{"compound": "Zr3Nb2Sn3", "space_group": "P63/mcm, #193", "system": "neutral point defect V(Sn), calculated in a cell of 32 atoms", "method": "TM", "electronic density of states near the Fermi level (within about 0.4 eV) [states/eV per atom]": 0.721}
{"compound": "Pt5NiAs", "space_group": "Pmmm, #47", "system": "point defect Ga(As), site fraction 1/4", "method": "DFT-r2SCAN", "remark": "doubtful: the run may have ended in a false, metastable or unconverged electronic or spin state", "energy of substitution [eV]": -0.87}
{"compound": "YNbAsO", "space_group": "P4/nmm", "method": "SevenNet-0 (machine-learned potential)", "B0 [GPa]": 44}
{"compound": "Au5GaSn4", "space_group": "P1, #1", "method": "DFT-HSE06", "electronic density of states near the Fermi level (within about 0.4 eV) [states/eV per atom]": 0.344}
{"compound": "CaPb2Te3", "system": "film, in (010) orientation,, approximately 10 Å thick, with Zn on the outermost Ca sites", "method": "HISS", "electron affinity χ [eV]": 4.36}
{"compound": "W2MoAl", "space_group": "Ama2, #40", "method": "DFT-r2SCAN", "electronic density of states near the Fermi level (within about 0.4 eV) [states/eV per atom]": 0.378}
{"compound": "HfZrTiPd4As4", "space_group": "P1, #1", "system": "neutral point defect V(As) (next to 4 Pd, 2 Ti and 2 Zr), 33-atom host supercell, chemical potentials taken from the elemental phases", "method": "SG4", "remark": "doubtful: it includes the strain energy of another functional's geometry", "formation energy [eV]": 3.41}
{"compound": "RuPdZnGa(110) surface", "space_group": "F-43m, #216", "system": "film thickness 6.4 Å", "method": "r2SCAN+rVV10", "surface energy γ [J/m²]": 2.04}
{"compound": "SrMgH4", "space_group": "Cmc21, #36", "method": "DFT (LDA)", "remark": "doubtful: it includes the strain energy of another functional's geometry", "enthalpy of formation [eV/atom]": -0.53}
{"compound": "Sc2WBiO8(010) surface", "space_group": "Cmmm, #65", "system": "film thickness 3.4 Å", "method": "WC", "theoretical band gap Eg [eV]": 0.00}
{"compound": "Cs3VO2S2(100) surface", "space_group": "Imm2, #44", "system": "film thickness 13.0 Å", "method": "HISS", "theoretical band gap Eg [eV]": 3.59}
{"compound": "L12 FePd3", "system": "vanadium substituting for iron, site fraction 1/8", "method": "DFT-r2SCAN", "unit-cell parameter a [Å]": 3.863, "mean distance between the dopant and its 12 nearest neighbours [Å]": 2.734, "change in average atomic volume [%]": 0.207}
{"compound": "ScInTe2", "system": "film, in (10-10) orientation,, thickness ≈ 11 Å, indices referred to the ordered cell", "method": "MS-B86bl", "work function [eV]": 3.52}
{"compound": "La3Y12Sc", "space_group": "P4/mmm, #123", "system": "neutral point defect V(La) (site 2 of 2), calculated in a cell of 32 atoms", "method": "DFT-PBEsol", "electronic density of states near the Fermi level (within about 0.4 eV) [states/eV per atom]": 1.587}
{"compound": "Ca2Ag", "space_group": "Pnma, #62", "system": "neutral point defect Ca(i), calculated in a cell of 24 atoms", "method": "DFT-PBEsol", "electronic density of states near the Fermi level (within about 0.4 eV) [states/eV per atom]": 0.837}
{"compound": "Nb2NiGe2", "space_group": "C2/m, #12", "method": "r2SCAN+rVV10", "electronic density of states near the Fermi level (within about 0.2 eV) [states/eV per atom]": 0.267}
{"compound": "NbCoSi", "space_group": "F-43m, #216", "system": "point defect Ni(Co), site fraction 1/16", "method": "r2SCAN+rVV10", "remark": "doubtful: the moment doesn't fit the electron count, so bands are partly filled on this k-mesh", "theoretical largest spacing between adjacent energy levels near the Fermi level [eV]": 1.039, "theoretical occupied-unoccupied gap [eV]": 0.000}
{"compound": "tetragonal SrTiO3", "system": "point defect Cu(Ti), site fraction 1/8", "method": "PET-OMat-S (machine-learned potential)", "energy of substitution [eV]": 9.28}
{"compound": "MgPt2Ni", "space_group": "P4/mmm, #123", "system": "neutral point defect V(Mg), calculated in a cell of 32 atoms", "method": "r2SCAN+rVV10", "remark": "doubtful", "net spin magnetization integrated over the cell [Bohr magnetons]": 9.785}
{"compound": "RbLiCrO4", "space_group": "P63, #173", "system": "point defect Hg(Li), site fraction 1/6", "method": "DFT-HSE06", "remark": "doubtful: it includes the strain energy of another functional's geometry", "energy of substitution [eV]": 4.79}
{"compound": "Y2Ag2Mg3", "space_group": "C2/m, #12", "method": "PET-MAD-S 1.6 (machine-learned potential)", "VRH shear modulus G [GPa]": 20.03, "Hill-averaged Young's modulus [GPa]": 53.28, "highest zone-center phonon frequency of the computed cell [cm⁻¹]": 254.2, "ν_VRH": 0.330, "polycrystalline longitudinal sound velocity [km/s]": 4.093, "polycrystalline shear wave velocity [km/s]": 2.061}
{"compound": "K2HSBr", "space_group": "P21/m", "system": "(010) surface, 14.4 Å film", "method": "HSE12s", "ionisation energy [eV]": 5.62}
{"compound": "La2Rh3CuGa4", "space_group": "P-4m2, #115", "method": "r2SCAN+SOC", "remark": "doubtful: it includes the strain energy of another functional's geometry", "enthalpy of formation [eV/atom]": -0.75}
{"compound": "Zn2WMoN4(11-20) surface", "space_group": "P-6m2, #187", "system": "film thickness 7.2 Å", "method": "TM", "remark": "doubtful: it includes the strain energy of another functional's geometry", "surface energy γ [J/m²]": 3.04}